First-principles data

formula; symmetry; case; functional; remark; result
ZB InP; -; Te-on-P substitution (Te_P), defect charge +1, carrier-phonon scattering not included; HSE06 (partly with r²SCAN force constants) + T-matrix and Boltzmann transport; "the same calculation in r2SCAN missed its lab check on dopants that give free carriers; the defect's scattering is probably a little low"; "lattice contribution to the thermal conductivity at 300 K with 1 × 10¹⁷ defects per cm³ 71.1 W/(m·K); κ_L at 300 K with 1 × 10¹⁸ defects/cm³ 66.9 W/(m·K); 300 K lattice thermal conductivity at a defect density of 1E19 cm-3 50.3 W/(m·K); lattice thermal conductivity κ_L (300 K, 1e20 defects/cm³) 28.2 W/(m·K); k_L (300 K, defect conc. 1e21 cm⁻³) 12.3 W/(m·K)"
4H-SiC; P63mc; B on C's site, 4H polytype, quasi-cubic (k) C site, charge -1, no free-carrier scattering, 1e20 defects/cm³, averaged over directions; PBEsol (partly with r²SCAN force constants) + T-matrix and Boltzmann transport; "the same calculation in r2SCAN missed its lab check on dopants that give free carriers; the defect's scattering is probably a little low; the change in the bonds probably reaches beyond the atoms calculated"; "phonon thermal conductivity k_ph at 300 K for a Casimir length of 20 nm 30.2 W/(m·K); phonon thermal conductivity k_ph at 300 K for a Casimir length of 100 nm 83.7 W/(m·K); phonon thermal conductivity k_ph at 300 K for a Casimir length of 1000 nm 205 W/(m·K)"
zinc-blende BP; F-43m; Ta on B's site, charge +2, Ta relaxed off the site, no free-carrier scattering; r²SCAN + T-matrix and Boltzmann transport; this method missed its lab check on dopants that give free carriers; "lattice contribution to the thermal conductivity at 300 K with 1 × 10¹⁷ defects per cm³ 462 W/(m·K); κ_L at 300 K with 1 × 10¹⁸ defects/cm³ 411 W/(m·K); 300 K lattice thermal conductivity at a defect density of 1E19 cm-3 270 W/(m·K); lattice thermal conductivity κ_L (300 K, 1e20 defects/cm³) 97.2 W/(m·K)"
corundum (Al₂O₃); -; F-on-O substitution (F_O), orientationally averaged, 1×10²⁰ cm⁻³ defects in the -1 charge state, F displaced on relaxation into an interstitial–vacancy-like pair, without phonon–carrier scattering; HSE06 (partly with r²SCAN force constants) + T-matrix and Boltzmann transport; "the same calculation in r2SCAN missed its lab check on dopants that give free carriers; the defect's scattering is probably a little low"; κ_lat at 300 K with the defect modeled as a pure force-constant perturbation 25.1 W/(m·K)
beta-Si₃N₄; -; As-on-Si substitution (As_Si), q = +1, defect density 1×10²⁰ cm⁻³, without phonon-carrier scattering, orientational average; HSE06 (partly with r²SCAN force constants) + T-matrix and Boltzmann transport; "the same calculation in r2SCAN missed its lab check on dopants that give free carriers; the defect's scattering is probably a little low; this method makes the pure crystal's conductivity far too high"; "phonon thermal conductivity k_ph at 300 K for a Casimir length of 20 nm 20.0 W/(m·K); phonon thermal conductivity k_ph at 300 K for a Casimir length of 100 nm 41.4 W/(m·K); phonon thermal conductivity k_ph at 300 K for a Casimir length of 1000 nm 76.0 W/(m·K)"
BN; F-43m; Y on B's site, neutral; PBEsol (partly with r²SCAN force constants) + T-matrix and Boltzmann transport; "the same calculation in r2SCAN missed its lab check; from a small supercell, whose images affect the defect strongly"; "lattice contribution to the thermal conductivity at 300 K with 1 × 10¹⁷ defects per cm³ 862 W/(m·K); κ_L at 300 K with 1 × 10¹⁸ defects/cm³ 823 W/(m·K); 300 K lattice thermal conductivity at a defect density of 1E19 cm-3 651 W/(m·K); lattice thermal conductivity κ_L (300 K, 1e20 defects/cm³) 278 W/(m·K); k_L (300 K, defect conc. 1e21 cm⁻³) 65.8 W/(m·K)"
C; Fd3̄m, no. 227; substitutional La (La_C), defect charge +1, carrier-phonon scattering not included; HSE06 (partly with r²SCAN force constants) + T-matrix and Boltzmann transport; "the same calculation in r2SCAN missed its lab check on dopants that give free carriers; rough, as it's largely extrapolated to long waves; from a small supercell, whose images affect the defect strongly"; k_L (300 K, defect conc. 1e21 cm⁻³) 98.6 W/(m·K)
GaInZnO₄; R3m, no. 160; Li-on-Zn substitution (Li_Zn), modeled as ordered, 1 x 10^20 defects per cm^3 of charge -1, ignoring phonon scattering by free carriers, mean over all directions; HSE06 (partly with r²SCAN force constants) + T-matrix and Boltzmann transport; "the same calculation in r2SCAN missed its lab check on dopants that give free carriers; the defect's scattering is probably a little low; the real, disordered material conducts heat much less well"; κ_lat at 300 K with the defect modeled as a pure force-constant perturbation 23.0 W/(m·K)
w-AlN; -; As-on-N substitution (As_N), charge state 0, defect concentration 1×10²⁰ cm⁻³, orientational average; PBEsol (partly with r²SCAN force constants) + T-matrix and Boltzmann transport; the same calculation in r2SCAN missed its lab check; "lattice thermal conductivity κ_L at 300 K in the mass-only approximation for defect scattering 151 W/(m·K); κ_lat at 300 K with the defect modeled as a pure force-constant perturbation 170 W/(m·K)"
alpha-Ga₂O₃; -; B-on-Ga substitution (B_Ga), isotropic average, 1×10²⁰ cm⁻³ neutral defects, B displaced from the lattice site after relaxation; PBEsol (partly with r²SCAN force constants) + T-matrix and Boltzmann transport; "the same calculation in r2SCAN missed its lab check; the change in the bonds probably reaches beyond the atoms calculated"; "phonon thermal conductivity k_ph at 300 K for a Casimir length of 20 nm 5.03 W/(m·K); phonon thermal conductivity k_ph at 300 K for a Casimir length of 100 nm 7.44 W/(m·K); phonon thermal conductivity k_ph at 300 K for a Casimir length of 1000 nm 10.8 W/(m·K)"
zinc-blende GaAs; F4̄3m, no. 216; C-on-Ga substitution (C_Ga), charge +1, defect conc. 1E20 cm-3, w/o free-carrier scattering; HSE06 (partly with r²SCAN force constants) + T-matrix and Boltzmann transport; "the same calculation in r2SCAN missed its lab check on dopants that give free carriers; the defect's scattering is probably a little low"; κ_lat at 300 K with the defect modeled as a pure force-constant perturbation 33.6 W/(m·K)
wurtzite GaN; P6₃mc, no. 186; Zn interstitial (Znᵢ), q = +2, defect density 1×10²⁰ cm⁻³, without phonon-carrier scattering, orientational average; r²SCAN + T-matrix and Boltzmann transport; "this method missed its lab check on dopants that give free carriers; the defect's scattering is probably a little low"; κ_lat at 300 K with defect-induced IFC changes alone (defect mass set to zero) 110 W/(m·K)
zinc-blende AlAs; F-43m; Cl on As's site, charge +2, no free-carrier scattering, 1e20 defects/cm³; r²SCAN + T-matrix and Boltzmann transport; "this method missed its lab check on dopants that give free carriers; the defect's scattering is probably a little low; rough, as an atom is too loosely held to be harmonic"; κ_lat at 300 K with the defect modeled as a pure force-constant perturbation 29.7 W/(m·K)